Simulation summary

LDA predicts that NaCl-type CaSe has a VRH shear modulus G of 37.88 GPa, a VRH Young's modulus of 93.19 GPa, a second-order elastic constant C11 of 133.5 GPa, a second-order elastic constant C12 of 19.59 GPa and a second-order elastic constant C44 of 28.66 GPa.

PBEsol predicts that β-Sn (I41/amd) (+2.4% biaxial strain in the (001) plane, other dimensions held) has a bulk resistivity at room temperature of 12.0 uOhm cm. In experiments on unstrained Sn (metallic, I41/amd), the resistivity is 12 μΩ cm.

PET-OMAD-S (machine-learned potential) predicts that C2HfSi (P3m1) has a second-order elastic constant C44 of 34.80 GPa, an isotropic Poisson ratio (VRH) of 0.354, a polycrystalline longitudinal sound velocity of 5.698 km/s, an aggregate shear-wave velocity V_S of 2.708 km/s and a Θ_D (elastic) of 385.3 K.

PW91 gives rock-salt PbTe (+1.5% biaxial strain in (001), no Poisson relaxation) a calculated VBM–CBM gap of 0.77 eV. In the lab, unstrained PbTe (rock-salt, Fm-3m) shows a band gap of 0.3 eV.